Calculated properties

Within PET-OMat-S (machine-learned potential), ordered Fe₅Co₆Al₀.₅In₀.₅ [C2/m] is found to have a polycrystalline shear modulus in the Voigt-Reuss-Hill approximation of 79.22 GPa, an E_Hill of 207.1 GPa, a frequency of the highest optical mode at Γ in the computed cell of 336.2 cm⁻¹, a Fe₅Co₆In–Fe₅Co₆Al mixing energy (Immm endmembers as reference) of 2.055 meV/atom, a ν (Hill average) of 0.307 and a longitudinal acoustic velocity (polycrystalline average) of 5.882 km s⁻¹.
Within EAM (force field), Al₆CoNi [R3m] is found to have a polycrystalline shear modulus in the Voigt-Reuss-Hill approximation of 29.80 GPa, an E_Hill of 78.31 GPa, an elastic modulus C11 of 143.0 GPa, an elastic modulus C12 of 67.15 GPa, an elastic modulus C13 of 49.45 GPa and an elastic modulus C33 of 68.73 GPa.
Ag₃Al₂O₆Sc [C2/m] was studied in MACE-MPA-0+D3(BJ) (machine-learned potential), where its polycrystalline shear modulus in the Voigt-Reuss-Hill approximation equals 62.94 GPa, its E_Hill equals 165.8 GPa, its frequency of the highest optical mode at Γ in the computed cell equals 652.7 cm⁻¹, its AgAlO₂–AgScO₂ mixing energy (R3̄m endmembers as reference) equals 22.75 meV/atom, its ν (Hill average) equals 0.317 and its longitudinal acoustic velocity (polycrystalline average) equals 6.287 km s⁻¹.
Within MACE-MPA-0+D3(BJ) (machine-learned potential), LaN₂O₃Sc₃ [Cm] is found to have a polycrystalline shear modulus in the Voigt-Reuss-Hill approximation of 49.82 GPa, an E_Hill of 130.1 GPa, a frequency of the highest optical mode at Γ in the computed cell of 661.2 cm⁻¹, a La₄N₂O₃–Sc₄N₂O₃ mixing energy (C2/m endmembers as reference) of 67.13 meV/atom, a ν (Hill average) of 0.306 and a longitudinal acoustic velocity (polycrystalline average) of 6.114 km s⁻¹.
Within PET-MAD-S 1.6 (machine-learned potential), In₂Mg₅Sn₂ [C2/m] is found to have a polycrystalline shear modulus in the Voigt-Reuss-Hill approximation of 18.94 GPa, an E_Hill of 49.71 GPa, a ν (Hill average) of 0.312, a longitudinal acoustic velocity (polycrystalline average) of 3.908 km s⁻¹, a shear sound speed (polycrystalline) of 2.042 km s⁻¹ and an elastic-constant Debye temperature T_D of 236.1 K.
Within PET-MAD-S 1.6 (machine-learned potential), ordered Hf₁.₅Zr₀.₅Pt₂AlBi [C2] is found to have a polycrystalline shear modulus in the Voigt-Reuss-Hill approximation of 47.98 GPa, an E_Hill of 128.1 GPa, a frequency of the highest optical mode at Γ in the computed cell of 311.7 cm⁻¹, a Zr₂Pt₂AlBi–Hf₂Pt₂AlBi mixing energy (I4̄2d endmembers as reference) of 1.590 meV/atom, a ν (Hill average) of 0.335 and a longitudinal acoustic velocity (polycrystalline average) of 3.971 km s⁻¹.
Within MACE-MPA-0 (machine-learned potential), La4Cu8Ge2SbP5 [Fmm2] is found to have a polycrystalline shear modulus in the Voigt-Reuss-Hill approximation of 40.05 GPa, an E_Hill of 104.6 GPa, a frequency of the highest optical mode at Γ in the computed cell of 298.3 cm⁻¹, a La₂Cu₄GeSb₃–La₂Cu₄GeP₃ mixing energy (P4̄m2 endmembers as reference) of -0.523 meV/atom, a ν (Hill average) of 0.306 and a longitudinal acoustic velocity (polycrystalline average) of 4.553 km s⁻¹.
Within PET-MAD-S 1.6 (machine-learned potential), ordered AgZnIn₀.₅Ga₀.₅ [Pm] is found to have a polycrystalline shear modulus in the Voigt-Reuss-Hill approximation of 12.32 GPa, an E_Hill of 34.83 GPa, an AgZnGa–AgZnIn mixing energy (P3m1 endmembers as reference) of 5.858 meV/atom, a ν (Hill average) of 0.413, a longitudinal acoustic velocity (polycrystalline average) of 3.163 km s⁻¹ and a shear sound speed (polycrystalline) of 1.214 km s⁻¹.